Calculated properties

DFT (r2SCAN) run on amorphous In2O3, In atom (bonded to 7 O; 3.89 Å from the defect) at an O vacancy holding one H (charge -1; as H on metal; the missing O was bonded to 3 In; nearest metals In at 1.7 Å, In at 1.9 Å, In at 2.2 Å, In at 3.3 Å and In at 3.7 Å) (remark: not checked against measurements; a learned potential made the glass; the structure isn't a minimum in HSE06; it may ionize in a larger cell; metals trap two of the electrons, and in HSE06 such forms are almost never as stable as charge +1; without the cell's charged background, about 0.2 eV higher per unit of positive charge; with the core hole its sign may differ) finished: initial-state In 1s binding-energy shift (relative to its element's mean in the defect-free film) = 0.26 eV, initial-state In 1s binding-energy shift (relative to the same atom without the defect) = 0.07 eV
DFT (r2SCAN) run on amorphous InGaZnO_x (In/Ga/Zn molar ratio 2/3/1), In atom (bonded to 6 O; 3.98 Å from the defect) at an O vacancy with one H 4.2 Å away (charge -1; as H on metal; the missing O was bonded to 2 In and 2 Ga; the metals nearest to the vacant site are In at 1.6 Å, Zn at 1.8 Å, Ga at 1.9 Å, Ga at 3.1 Å and Ga at 3.6 Å) (remark: not checked against measurements; a learned potential made the glass; it may ionize in a larger cell; metals trap two of the electrons, and in HSE06 such forms are almost never as stable as charge +1; without the cell's charged background, about 0.2 eV higher per unit of positive charge; with the core hole its sign may differ) finished: initial-state In 1s binding-energy shift (relative to its element's mean in the defect-free film) = 0.12 eV, initial-state In 1s binding-energy shift (relative to the same atom without the defect) = 0.03 eV
DFT (r2SCAN) run on amorphous oxide of In and Zn in the atomic ratio 2:1, In atom (bonded to 4 O and 1 H; to 6 O without the defect; 1.92 Å from the defect) at interstitial H (charge -1; as H on metal; nearest metals In at 1.9 Å, In at 1.9 Å, In at 2.5 Å, In at 3.1 Å and In at 3.4 Å) (remark: not checked against measurements; a learned potential made the glass; the structure isn't a minimum in HSE06; usually not the lowest form at this charge; includes a lasting rearrangement of the glass; without the cell's charged background, about 0.2 eV higher per unit of positive charge; with the core hole its sign may differ) finished: initial-state In 1s binding-energy shift (relative to its element's mean in the defect-free film) = 0.26 eV, initial-state In 1s binding-energy shift (relative to the same atom without the defect) = 0.35 eV
DFT (r2SCAN) run on amorphous In-Ga-Zn oxide (In:Ga:Zn = 3:1:1), In atom (bonded to 6 O; 3.44 Å from the defect) at an O vacancy holding one H (charge -1; as H on metal; the missing O was bonded to 2 In and 2 Zn; nearest metals Zn at 1.9 Å, In at 2.2 Å, In at 2.3 Å, Zn at 2.3 Å and Zn at 3.0 Å) (remark: not checked against measurements; a learned potential made the glass; it may ionize in a larger cell; metals trap two of the electrons, and in HSE06 such forms are almost never as stable as charge +1; without the cell's charged background, about 0.2 eV higher per unit of positive charge; with the core hole its sign may differ) finished: initial-state In 1s binding-energy shift (relative to its element's mean in the defect-free film) = 0.18 eV, initial-state In 1s binding-energy shift (relative to the same atom without the defect) = -0.04 eV
DFT (r2SCAN) run on amorphous In-Ga-Zn oxide (In:Ga:Zn = 3:2:1), In atom (bonded to 6 O; 2.88 Å from the defect) at interstitial H (charge -1; as a hydroxyl; nearest metals Ga at 2.5 Å, In at 2.7 Å, In at 2.9 Å, In at 2.9 Å and In at 3.0 Å) (remark: not checked against measurements; a learned potential made the glass; it may ionize in a larger cell; metals trap two of the electrons, and in HSE06 such forms are almost never as stable as charge +1; includes a lasting rearrangement of the glass; without the cell's charged background, about 0.2 eV higher per unit of positive charge; with the core hole its sign may differ) finished: initial-state In 1s binding-energy shift (relative to its element's mean in the defect-free film) = 0.18 eV, initial-state In 1s binding-energy shift (relative to the same atom without the defect) = -0.14 eV
DFT (r2SCAN) run on amorphous In-Zn oxide (In:Zn = 1:5), In atom (bonded to 4 O and 1 H; to 4 O without the defect; 1.87 Å from the defect) at an O vacancy holding one H (charge -1; as H on metal; the missing O was bonded to 2 In and 1 Zn; nearest metals In at 1.7 Å, Zn at 1.8 Å, In at 2.6 Å, Zn at 2.8 Å and In at 3.0 Å) (remark: not checked against measurements; a learned potential made the glass; it may ionize in a larger cell; metals trap two of the electrons, and in HSE06 such forms are almost never as stable as charge +1; without the cell's charged background, about 0.2 eV higher per unit of positive charge; with the core hole its sign may differ) finished: initial-state In 1s binding-energy shift (relative to its element's mean in the defect-free film) = -0.13 eV, initial-state In 1s binding-energy shift (relative to the same atom without the defect) = -0.46 eV
DFT (r2SCAN) run on amorphous oxide of In and Ga in the atomic ratio 2:1, In atom (bonded to 6 O; 3.36 Å from the defect) at an O vacancy (charge +2; the missing O was bonded to 2 In and 1 Ga; nearest metals Ga at 2.6 Å, In at 2.6 Å, In at 2.8 Å, In at 3.2 Å and In at 3.4 Å) (remark: not checked against measurements; a learned potential made the glass; includes a lasting rearrangement of the glass; without the cell's charged background, about 0.2 eV higher per unit of positive charge; with the core hole its sign may differ) finished: initial-state In 1s binding-energy shift (relative to its element's mean in the defect-free film) = 0.14 eV, initial-state In 1s binding-energy shift (relative to the same atom without the defect) = -0.07 eV
DFT (r2SCAN) run on amorphous In-Zn oxide (In:Zn = 1:2), In atom (bonded to 6 O; 3.95 Å from the defect) at interstitial H (charge -1; as H on metal; nearest metals Zn at 1.8 Å, In at 1.9 Å, In at 2.3 Å, Zn at 2.8 Å and Zn at 3.2 Å) (remark: not checked against measurements; a learned potential made the glass; usually not the lowest form at this charge; includes a lasting rearrangement of the glass; without the cell's charged background, about 0.2 eV higher per unit of positive charge; with the core hole its sign may differ) finished: initial-state In 1s binding-energy shift (relative to its element's mean in the defect-free film) = 0.07 eV, initial-state In 1s binding-energy shift (relative to the same atom without the defect) = -0.16 eV